Ba$_2$SiTe$_4$ (space group P2$_1$/m, No. 11) / G₀W₀@r2SCAN (with r2SCAN's spin-orbit coupling added) / computed lowest direct G₀W₀ quasiparticle gap including SOC: 2.35 eV / computed difference between the direct and fundamental band gaps (G0W0+SOC): 0.06 eV
Mg$_7$SiN$_6$ (space group Ibam, No. 72) / r2SCAN's bands fitted to HSE06's (with spin-orbit coupling) / HSE06 band gap of the underlying bands, including spin–orbit coupling: 2.82 eV
PtK$_2$As (space group Cmcm, No. 63) / r²SCAN / shear modulus: 14 GPa / Young's modulus E: 37 GPa
Nb$_2$Si (space group I4/mcm, No. 140) / r2SCAN with the coupling to phonons / Sommerfeld coefficient γ (r2SCAN, SOC-corrected where applicable): 5.74 mJ/(mol K²)
CrP2O6 (space group C2/c) / r2SCAN+U / net spin moment: 0.0 μ_B/atom
PbNb2O6 (space group C2/c) / HSE / computed electronic band gap: 4.1 eV
Sb$_3$AsTe$_2$ (space group C2/c, No. 15) / r2SCAN+rVV10 / theoretical density: 6.74 g cm⁻³ / E$_{compound}$ − E$_{competing}$ phases: 126 meV per atom / cohesive energy per atom: 2.69 eV/atom / total DOS at the Fermi energy: 0.55 per eV per atom
In3SbTe2 (space group I4/mmm), spin-orbit: if heavy / Eliashberg theory (on r2SCAN's linear response, with PBEsol's spin-orbit correction) / T$_c$ from the isotropic Eliashberg equations using r2SCAN with any SOC correction applied: 0.5 K / anisotropic Eliashberg T$_c$ (r2SCAN, with any spin-orbit correction): 0.5 K / λ: 0.47 / Allen-Dynes logarithmic average frequency ω$_{ln}$ (r2SCAN, any SOC correction included): 9.5 meV / Sommerfeld coefficient γ (r2SCAN, SOC-corrected where applicable): 5.87 mJ/(mol K²) / clean-limit λ$_L$ (r2SCAN, SOC-corrected where applicable): 42 nm
Sc2UO6 (space group P42/mnm) / Boltzmann equation in r2SCAN / off-diagonal fraction κ$_{OD}$/κ$_L$ at room temperature (BTE, r2SCAN): 5.21 % / ratio of largest to smallest principal lattice thermal conductivity at room temperature from the phonon Boltzmann equation at the r²SCAN level: 1.05 / lowest principal lattice thermal conductivity at room temperature from the phonon Boltzmann equation with r2SCAN force constants: 8.52 W/m-K / mode-averaged phonon linewidth normalized by frequency at room temperature with the r2SCAN meta-GGA: 1.8 % / average κ$_L$ (r2SCAN, 300 K): 8.82 W/m-K
In3GaAs4 (space group P-43m) / r2SCAN+rVV10 / theoretical density: 5.16 g cm⁻³ / E$_{compound}$ − E$_{competing}$ phases: 288 meV per atom / cohesive energy per atom: 2.99 eV/atom / total DOS at the Fermi energy: 0.04 per eV per atom
Ga$_2$InN$_3$ (space group Cmc2$_1$, No. 36) / Boltzmann equation in the hybrid HSE06 / coherence (tunnelling) conductivity normalised to total κ$_L$ at room temperature (HSE06 + BTE): 0.17 % / HSE06 Boltzmann-transport lattice thermal conductivity anisotropy (highest/lowest direction) at room temperature: 1.11 / HSE06 lattice thermal conductivity along the least conductive direction at room temperature: 66.96 W/m-K / phonon ⟨Γ/ω⟩ at room temperature (HSE06, BTE): 0.25 % / average lattice thermal conductivity at room temperature from the Boltzmann transport equation (HSE06): 70.83 W/m-K
Ir$_5$FeMg$_2$B$_2$ (space group P4/mbm, No. 127) / r²SCAN / bulk elastic modulus: 239 GPa
AlRb$_2$H$_2$F$_3$ (space group Cmmm, No. 65) / an optimally tuned hybrid (PBE-based) / short-range HFX fraction α$_{SR}$ (tuned): 54.4 % / mean-square spread of the Wannier orbital chosen for optimal tuning: 2.18 Å²
Ga$_3$InMg$_6$ (space group P2$_1$/m, No. 11) / r²SCAN / rms Fermi velocity: 8.72 10⁵ m/s / plasma frequency along the a axis: 6.01 eV / plasma frequency for light polarized along b: 6.31 eV / Drude plasma frequency for E ∥ c: 5.42 eV
Sc$_5$AsSe$_4$ (space group Immm, No. 71) / r²SCAN / computed electronic band gap: 0.0 eV
AlIn$_3$N$_4$ (space group Cm, No. 8) / TASK / computed TASK band gap indirectness (E$_{dir}$ − E$_g$): 0.00 eV
La2O2Te (space group I4/mmm) / r2SCAN+rVV10 / theoretical density: 6.57 g cm⁻³ / E$_{compound}$ − E$_{competing}$ phases: -220 meV per atom / cohesive energy per atom: 6.67 eV/atom
HgNa$_2$S$_2$ (space group Pbca, No. 61) / r2SCAN+rVV10 / theoretical density: 4.30 g cm⁻³ / E$_{compound}$ − E$_{competing}$ phases: -37 meV per atom / cohesive energy per atom: 2.75 eV/atom
HgCu$_2$SiS$_4$ (space group I$\bar{4}$2m, No. 121), carriers: holes, per-atom: 0.1 / r²SCAN / ω$_{log}$ (r2SCAN, 0.1 holes/atom): 13.7 meV
Mg$_4$Ca$_3$SrSi$_8$O$_{24}$ (space group P2, No. 3) / r2SCAN+rVV10 / shear modulus: 76 GPa / Young's modulus E: 189 GPa
NbCa$_2$N$_2$ (space group P$\bar{3}$m1, No. 164) / r2SCAN+rVV10 / volume per atom: 16 Å3/atom
MgHo$_2$ (space group Cmcm, No. 63), (131) surface plane / r2SCAN+rVV10 / E$_{vac}$ − E$_F$: 3.5 eV
MgIr2 (space group Cmcm) / r2SCAN+rVV10 / degree of current spin polarization (negative when minority-spin dominated): 0.00 % / rms Fermi velocity: 2.82 10⁵ m/s / lowest intraband plasma frequency over all polarization directions: 2.80 eV / ρλ figure of merit: 11.3 10⁻¹⁶ Ω m² / ρ × λ (best axis): 9.2 10⁻¹⁶ Ω m² / ρλ along the worst axis: 18.8 10⁻¹⁶ Ω m²
TiGeO$_4$ (space group Cmmm, No. 65) / r2SCAN with independent particles and HSE06's gap, where absorption reaches 1 per μm (remark: 0.70 eV above the gap) / E(α = 1 μm⁻¹): 3.60 eV